Computed values

- tetragonal NdOSbZn in No. 129: HSE06 hybrid DFT σ/τ (undoped, 600 K) 0.0040 ×10¹⁸ per Ω m s, σ/τ (undoped, 900 K) 0.099 ×10¹⁸ per Ω m s
- orthorhombic ordered In$_{0.5}$Ga$_{0.5}$N in No. 26: HSE06 + spin-orbit coupling intrinsic σ/τ along the a axis at 900 K 0.00031 ×10¹⁸ per Ω m s, relaxation-time-normalized electrical conductivity of the undoped crystal parallel to the b axis at 900 K 0.00028 ×10¹⁸ per Ω m s, intrinsic c-axis conductivity per unit relaxation time (σ$_{c}$/τ) at T = 900 K 0.00030 ×10¹⁸ per Ω m s